## IrNb₂PdSi₂ [Pmc2₁, orthorhombic], silicon-site zinc (site 1 of 2), 1/8 substitution
HSE06 results
density of states within about 0.4 eV of the Fermi level: 0.307 states/eV per atom

## MoTi₂ [I4/mmm, tetragonal], titanium-site hafnium, 1/18 substitution
r2SCAN results
density of states within about 0.4 eV of the Fermi level: 1.346 states/eV per atom

## Cu₂LaNi₃ [P6/mmm, hexagonal], copper-site cobalt, 1/12 substitution
r2SCAN results
density of states within about 0.4 eV of the Fermi level: 0.673 states/eV per atom
spin polarisation near the Fermi level: -18.93 %
net spin moment of the cell: 2.893 μB
largest spin moment on one atom: 1.629 μB

## NbRuTiW [Pmmm, orthorhombic], neutral vacancy on the ruthenium sublattice, periodic cell with 32 atoms
HSEsol results
density of states within about 0.4 eV of the Fermi level: 0.607 states/eV per atom

## A15 Cr3Pt [Pm-3n]
HSE06 results
density of states within about 0.4 eV of the Fermi level: 1.063 states/eV per atom

## Al₂LaY [P4/mmm, tetragonal]
r2SCAN results
density of states within about 0.4 eV of the Fermi level: 0.452 states/eV per atom

## AuCu₃LiZr [R3m, rhombohedral]
LDA results
density of states within about 0.4 eV of the Fermi level: 0.556 states/eV per atom

## HfN₄Ti₅Zr₂ [Pmm2, orthorhombic], nitrogen-site oxygen (next to 1 Hf and 5 Ti), 1/12 substitution
r2SCAN results
density of states within about 0.4 eV of the Fermi level: 0.490 states/eV per atom

## CuFePd₄Pt₃ [Fmm2, orthorhombic]
r2SCAN results
density of states within about 0.4 eV of the Fermi level: 0.798 states/eV per atom
spin polarisation near the Fermi level: -16.81 %
largest spin moment on one atom: 3.508 μB
energy of mixing from FePt4Pd4 and FeCu4Pd4 in the I4/mmm structure: -19.96 meV/atom

## Sr3CaAl8 [P3m1], Ga substituting for Al (site 1 of 4), 1 in 24
optB86b-vdW results
density of states within about 0.4 eV of the Fermi level: 0.496 states/eV per atom

## YPtAg2 [I4/mmm]
HSE06 results
density of states within about 0.4 eV of the Fermi level: 0.250 states/eV per atom

## Si₄TaW [C2/m, monoclinic], silicon-site germanium (next to 5 Si, 4 Ta and 1 W), 1/24 substitution
r2SCAN results
density of states within about 0.4 eV of the Fermi level: 0.233 states/eV per atom

## CaHfP₄Y₂ [P2/m, monoclinic], neutral hafnium-on-yttrium antisite defect (site 1 of 2), periodic cell with 32 atoms
HISS results
density of states within about 0.4 eV of the Fermi level: 0.090 states/eV per atom

## Mg₂Pd₅Y [I4/mmm, tetragonal]
HSE06 results
density of states within about 0.4 eV of the Fermi level: 0.264 states/eV per atom

## S₂TaTe₂W [P6̄m2, hexagonal], tellurium-site antimony, 1/8 substitution
r²SCAN+SOC results
density of states within about 0.4 eV of the Fermi level: 0.482 states/eV per atom

## AgAl₆Cu [Fm3̄m, cubic], neutral aluminum-on-copper antisite defect, periodic cell with 32 atoms
r2SCAN results
density of states within about 0.4 eV of the Fermi level: 0.377 states/eV per atom

## Hf₃S₄Te₂ [C2/m, monoclinic], hafnium-site bismuth (5-fold site), 1/9 substitution
rev-vdW-DF2 results
remark: doubtful: the average over energy may be far from the value at the Fermi level itself, and can even change the other way
density of states within about 0.4 eV of the Fermi level: 0.147 states/eV per atom

## orthorhombic CoSe2 [Pnnm]
HSE06 results
density of states within about 0.4 eV of the Fermi level: 0.594 states/eV per atom

## Ni₃Pt₄Si₈Ti [Pm, monoclinic], neutral titanium-on-nickel antisite defect (site 2 of 3), periodic cell with 32 atoms
PBEsol results
density of states within about 0.4 eV of the Fermi level: 0.432 states/eV per atom

## TaFeRhZn [F-43m]
r2SCAN results
density of states within about 0.4 eV of the Fermi level: 0.245 states/eV per atom

## AsGa₃InSb₃ [Cm, monoclinic], neutral vacancy on the gallium sublattice (next to 3 As, 1 Ga, 1 In and 1 Sb), periodic cell with 32 atoms
HISS results
density of states within about 0.4 eV of the Fermi level: 0.312 states/eV per atom

## Pd₃PtSe₆Te₂ [P1, triclinic]
r²SCAN+D3(BJ) results
density of states within about 0.4 eV of the Fermi level: 0.382 states/eV per atom
energy of mixing from PtPd3Te8 and PtPd3Se8 in the C2/m structure: 1.641 meV/atom

## P₃Pd₄Sr₂Zn [C222, orthorhombic]
r²SCAN+SOC results
density of states within about 0.4 eV of the Fermi level: 0.451 states/eV per atom

## pentaniobium trisilicide (Nb₅Si₃) [I4/mcm, tetragonal], niobium-site gold (11-fold site), x_Au = 5%
PBEsol results
density of states within about 0.4 eV of the Fermi level: 0.429 states/eV per atom

## Cr3Si-type Mo₃Pt, platinum-site nickel, 1/8 substitution
HSE06 results
density of states within about 0.4 eV of the Fermi level: 0.771 states/eV per atom

## C₃TaVW [P3m1, trigonal], vanadium-site titanium, 1/4 substitution
LDA results
density of states within about 0.4 eV of the Fermi level: 0.442 states/eV per atom

## Al₂Ba₆Cu₃Ga₁₉ [P2, monoclinic], dopants on mutually distant sites
N12 results
remark: doubtful
density of states within about 0.4 eV of the Fermi level: 0.357 states/eV per atom

## Au₂NbTaZr [Cmcm, orthorhombic]
PBEsol results
density of states within about 0.4 eV of the Fermi level: 0.722 states/eV per atom
shear modulus (Hill average): 63.52 GPa
Young's modulus (Hill average): 170.3 GPa
highest zone-centre vibration of the computed cell: 207.2 cm⁻¹
energy of mixing from Nb2TaAu2 and Zr2TaAu2 in the I4/mmm structure: -6.163 meV/atom
Poisson's ratio (Hill average): 0.340

## B2 IrAl [Pm-3m], Rh substituting for Ir, 1 in 16
HSE06 results
density of states within about 0.4 eV of the Fermi level: 0.197 states/eV per atom

## As₄Co₃CuLa₂ [P4̄m2, tetragonal], arsenic-site aluminum (site 2 of 3), x_Al = 12.5%
r²SCAN+rVV10 results
density of states within about 0.4 eV of the Fermi level: 0.488 states/eV per atom
spin polarisation near the Fermi level: -7.40 %
net spin moment of the cell: 2.718 μB
largest spin moment on one atom: 1.677 μB

## 1T-tantalum disulfide
PBEsol+SOC results
remark: doubtful: the cell's symmetry or starting geometry may have kept it from a lower structure
density of states within about 0.4 eV of the Fermi level: 0.473 states/eV per atom

## Sn3Ge3Si [Cm]
PBEsol results
density of states within about 0.4 eV of the Fermi level: 0.082 states/eV per atom